We ran r2SCAN meta-GGA on an O vacancy with added 2 H near the interface of amorphous HfO2 on amorphous In3GaZn2O8 (0.5 Å into the amorphous In3GaZn2O8 from interface 1) (remark: one site in one model; the glass itself may hold the carrier; the passivant doesn't stay bonded at the defect; a nearby site is lower; a lower state of another sort isn't counted; includes a wider rearrangement of the stack; the same calculation in HSE06 missed its lab check) and found that its thermodynamic transition level ε(+4/+2) relative to the valence band maximum of amorphous In<sub>3</sub>GaZn<sub>2</sub>O<sub>8</sub> is 0.57 eV.
We ran PBE0-D3(BJ) on the gas-phase reaction WI → W + I and found that its W-I bond length to the leaving ligand in the reactant is 2.604 angstrom, its cumulative Wiberg-Mayer bond order of the leaving ligand to the remaining fragment is 1.07, its relaxed stretching force constant of the bond being broken is 179 N/m, its net charge on the dissociating ligand in the undissociated reactant from Bader analysis is -0.46 e and its non-ZPE-corrected dissociation energy to fragments in their unrelaxed geometries is 301 kJ/mol.
We ran r²SCAN+rVV10//rev-vdW-DF2 on the surface step N(CH<sub>3</sub>)<sub>2</sub>* + N<sub>2</sub>H<sub>4</sub>* → HN(CH<sub>3</sub>)<sub>2</sub>* + NH<sub>2</sub>NH* on the Hf/N-terminated (100) face of HfN (remark: the same calculation in rev-vdW-DF2 missed its lab check; the program warned about an electronic state; a lower minimum lies just before the saddle; the top lies below the separated reactants or products) and found that its reaction barrier referenced to the separately adsorbed reactants is -0.31 eV.
When one N2 molecule in SiO<sub>2</sub> glass of ordinary density modelled by the bond-switching method is calculated with r²SCAN+rVV10 (remark: this method missed its lab check on average over such films; the glass is a bond-switching model; in some cells the top is approximate, as no saddle converged), the median permeation barrier over 5 cells (highest point on the lowest-barrier path through the glass, relative to the free gas) is 0.72 eV, the E<sub>top</sub> − E<sub>gas</sub> for permeation, ZPE included (highest point of the easiest path through the glass above the free-gas level, 5-cell median) is 0.78 eV, the median diffusion barrier over 5 cells (highest point on the lowest-barrier path through the glass, relative to the lowest-energy site) is 0.99 eV and the ZPE-corrected diffusion barrier (highest point on the lowest-barrier path through the glass, relative to the most stable site, median of 5 cells) is 1.01 eV.